DFT results

At the HSE06 level, the (0 0 1) surface of Ba-Sr-Ca compound Ba₂Sr₆Ca (C2/m, No. 12) (slab thickness = 11.9 Å) (remark: doubtful: it includes the strain energy of another functional's geometry) shows a surface formation energy of 0.38 J m⁻².
According to rev-vdW-DF2, the (11-20) surface of Sr-Mg-Pd-Sn compound SrMgPd₄Sn₂ (R-3m, No. 166) (slab thickness = 6.8 Å) has a work function of 4.02 eV.
According to HISS, a Na_Ca center in calcium zirconium hexafluoride (Cmme, No. 67) (sublattice concentration 1/4) has a calculated largest Eg near the Fermi energy of 8.830 eV, a calculated ε(lowest unoccupied) − ε(highest occupied) of 0.000 eV, a net spin magnetic moment per cell of 1 μB and a max. atomic spin moment ms of 0.208 μB.
At the r²SCAN level, a neutral Mg_Si center (site 2 of 3) in Mg₃GeSi₄N₈ (C2, No. 5) (32-site supercell) shows an average displacement of first-nearest-neighbor atoms away from the defect site of 0.257 angstrom and a maximum change in position of a host atom of 0.532 angstrom.
At the GGA-PBEsol level, a neutral Ir_Hf center (next to 8 Zn) in Hf-Ir-Zn compound Hf₄IrZn₃ (Pmmm, No. 47) (32-site supercell) shows a N(E) within ~0.4 eV of EF of 0.656 states/eV per atom.
According to r²SCAN, a neutral Sc_In center (9-fold site) in Sc-Pd-In compound Sc₃Pd₂In₄ (P-6, No. 174) (27-site supercell) has a N(E) within ~0.4 eV of EF of 0.533 states/eV per atom.
At the GGA-PBEsol level, Na₂CdBr₃Cl (Amm2, No. 38) shows an E_form of -1.42 eV per atom.
At the PET-OMat-S (machine-learned potential) level, ordered FeCoSi₀.₇₅Ge₀.₂₅ (Pm, No. 6) shows a transverse acoustic velocity vT in polycrystalline form of 3.032 km/s and a Debye temperature derived from elastic moduli of 452.7 K.